First-principles data

scalar-relativistic r2SCAN predicts that an isolated system of one neutral iron atom and one neutral osmium atom (spin-polarized (unrestricted), lowest state found) has a net unpaired electron count at an internuclear distance of 0.7 Å of 4, a net unpaired electron count at an internuclear distance of 0.8 Å of 4, a net unpaired electron count at an internuclear distance of 0.9 Å of 4, a net unpaired electron count at an internuclear distance of 1 Å of 4, a net unpaired electron count at an internuclear distance of 1.1 Å of 2 and a net unpaired electron count at an internuclear distance of 1.2 Å of 2.

scalar-relativistic ωB97M-V gives an isolated system of one neutral manganese atom and one neutral ruthenium atom (spin-polarized (unrestricted), lowest state found) (remark: unlike r2SCAN's) a net unpaired electron count at an internuclear distance of 1.3 Å of 1 and a net unpaired electron count at an internuclear distance of 1.6 Å of 1.

scalar-relativistic Hartree-Fock predicts that an isolated pair of neutral Cr atoms (lowest electronic state found, spin-unrestricted) (remark: unlike r2SCAN's) has a net unpaired electron count at an internuclear distance of 0.2 Å of 2 and a net unpaired electron count at an internuclear distance of 0.5 Å of 4.

scalar-relativistic r2SCAN predicts that an isolated system of one neutral argon atom and one neutral palladium atom (spin-polarized (unrestricted), lowest state found) has a net unpaired electron count at an internuclear distance of 0.6 Å of 0.00, a net unpaired electron count at an internuclear distance of 0.7 Å of 0.00, a net unpaired electron count at an internuclear distance of 0.8 Å of 0.00, a net unpaired electron count at an internuclear distance of 0.9 Å of 0.00, a net unpaired electron count at an internuclear distance of 1 Å of 0.00 and a net unpaired electron count at an internuclear distance of 1.1 Å of 0.00.

scalar-relativistic Hartree-Fock predicts that an isolated pair of neutral He and Os atoms (lowest electronic state found, spin-unrestricted) (remark: unlike r2SCAN's) has a net unpaired electron count at an internuclear distance of 0.35 Å of 2, a net unpaired electron count at an internuclear distance of 0.4 Å of 2, a net unpaired electron count at an internuclear distance of 0.45 Å of 2, a net unpaired electron count at an internuclear distance of 0.5 Å of 2, a net unpaired electron count at an internuclear distance of 0.6 Å of 2 and a net unpaired electron count at an internuclear distance of 0.7 Å of 2.

scalar-relativistic CCSD(T) predicts that an isolated system of one neutral iridium atom and one neutral bismuth atom (spin-polarized (unrestricted), lowest state found) (remark: unlike r2SCAN's) has a net unpaired electron count at an internuclear distance of 0.9 Å of 0.00 and a net unpaired electron count at an internuclear distance of 2.4 Å of 0.00.

scalar-relativistic PBE0 gives an isolated system of one neutral ruthenium atom and one neutral lead atom (spin-polarized (unrestricted), lowest state found) (remark: unlike r2SCAN's) a net unpaired electron count at an internuclear distance of 0.5 Å of 2 and a net unpaired electron count at an internuclear distance of 1 Å of 0.00.

scalar-relativistic MP2 gives an isolated system of one neutral potassium atom and one neutral rhodium atom (spin-polarized (unrestricted), lowest state found) (remark: unlike r2SCAN's) a net unpaired electron count at an internuclear distance of 0.4 Å of 0.00.

scalar-relativistic r2SCAN gives an isolated pair of neutral Ne and Rb atoms (lowest electronic state found, spin-unrestricted) a net unpaired electron count at an internuclear distance of 1.8 Å of 1, a net unpaired electron count at an internuclear distance of 2 Å of 1, a net unpaired electron count at an internuclear distance of 2.2 Å of 1, a net unpaired electron count at an internuclear distance of 2.4 Å of 1, a net unpaired electron count at an internuclear distance of 2.6 Å of 1 and a net unpaired electron count at an internuclear distance of 2.8 Å of 1.

scalar-relativistic r2SCAN gives an isolated system of one neutral carbon atom and one neutral tantalum atom (spin-polarized (unrestricted), lowest state found) a net unpaired electron count at an internuclear distance of 0.2 Å of 1, a net unpaired electron count at an internuclear distance of 0.25 Å of 1, a net unpaired electron count at an internuclear distance of 0.3 Å of 1, a net unpaired electron count at an internuclear distance of 0.35 Å of 1, a net unpaired electron count at an internuclear distance of 0.4 Å of 1 and a net unpaired electron count at an internuclear distance of 0.45 Å of 1.

scalar-relativistic r2SCAN gives an isolated pair of neutral Zn and Sb atoms (lowest electronic state found, spin-unrestricted) a net unpaired electron count at an internuclear distance of 1.4 Å of 1, a net unpaired electron count at an internuclear distance of 1.5 Å of 1, a net unpaired electron count at an internuclear distance of 1.6 Å of 1, a net unpaired electron count at an internuclear distance of 1.8 Å of 1, a net unpaired electron count at an internuclear distance of 2 Å of 1 and a net unpaired electron count at an internuclear distance of 2.2 Å of 1.

scalar-relativistic r2SCAN gives an isolated system of one neutral chromium atom and one neutral palladium atom (spin-polarized (unrestricted), lowest state found) a net unpaired electron count at an internuclear distance of 1.3 Å of 2, a net unpaired electron count at an internuclear distance of 1.4 Å of 4, a net unpaired electron count at an internuclear distance of 1.5 Å of 4, a net unpaired electron count at an internuclear distance of 1.6 Å of 4 and a net unpaired electron count at an internuclear distance of 1.8 Å of 4.